When ordered Sn$_{0.75}$Ge$_{0.25}$Te (space group P2/c, No. 13) is calculated with r²SCAN, the average volume per atom is 31 Å^3/atom.
We ran HSE on HgS (space group Pm-3m) (on the lattice of PbS) and found that its density of states within about 0.2 eV of the Fermi energy is 0.608 states/eV per atom and its mean carrier speed at the Fermi energy is 7.223 10⁵ m/s.
We ran EAM (force field) on Ni$_{2}$Pt$_{5}$Co$_{2}$Fe (space group P2/m, No. 10) (remark: without LO-TO splitting) and found that its highest phonon wavenumber at q = 0 (without LO–TO splitting) is 244 cm-1.
We ran r²SCAN on In$_{2}$Cu$_{2}$PtCoZr$_{2}$ (space group P$\bar{4}$m2, No. 115) (on the lattice of Zr2CoPtCu2Al2) and found that its second-order elastic constant C$_{33}$ is 265.3 GPa, its second-order elastic constant C$_{44}$ is 97.56 GPa, its Poisson's ratio (Voigt–Reuss–Hill average) is 0.369, its longitudinal acoustic velocity (polycrystalline average) is 5.289 km s⁻¹, its polycrystalline transverse sound velocity is 2.413 km s⁻¹ and its Debye temperature Θ$_{D}$ from the average sound velocity is 327.6 K.
When GaAu$_{2}$Mg$_{2}$ (space group Immm, No. 71) is calculated with r²SCAN, the lattice parameter a is 4.259 Å, the unit cell dimension c is 7.872 Å, the calculated density is 9.085 g/cm^3, the average nearest-neighbor distance ⟨d$_{NN}$⟩ is 2.680 Å, the shortest bond length from Mg to its first coordination sphere is 2.833 Å and the maximum distance from Mg to its first-shell neighbors is 3.633 Å.
We ran GGA-PBEsol on CdMg$_{3}$RbP$_{3}$ (space group Pmm2, No. 25) and found that its average volume per atom is 24 Å^3/atom.
When La2Co2CSi2 (space group C2/m) is calculated with GGA-PBEsol, the density of states within about 0.2 eV of the Fermi energy is 0.636 states/eV per atom.
We ran r2SCAN+D3(BJ)-ATM on C$_{2}$H$_{2}$BClF$_{3}$N (space group P$\bar{1}$, No. 2) (remark: doubtful) and found that its hole effective mass (harmonic mean over directions) is 5.254 mₑ.
We ran SOGGA on Cu$_{2}$BeGeS$_{4}$ (space group I$\bar{4}$, No. 82) and found that its hole effective mass (harmonic mean over directions) is 0.431 mₑ and its median of the energy distribution of optical transitions is 4.757 eV.
When MoPtSe$_{4}$ (space group C2/m, No. 12) is calculated with GFN1-xTB (tight binding) (remark: doubtful: it relaxed to a cell whose proportions differ from the given one's by over 8%; without LO-TO splitting), the highest phonon wavenumber at q = 0 (without LO–TO splitting) is 208 cm-1.
We ran PBEsol+DMFT on 2H-NbSe$_{2}$ and found that its max. long-lived d moment (PM state) is 0.285 μB, its largest unscreened (instantaneous) d-shell local moment is 1.713 μB and its quasiparticle mass enhancement is 1.202.
We ran r²SCAN on NiPd3Te6 (space group Cm) (on the lattice of Pd3PtTe6) and found that its density of states within about 0.2 eV of the Fermi energy is 0.409 states/eV per atom.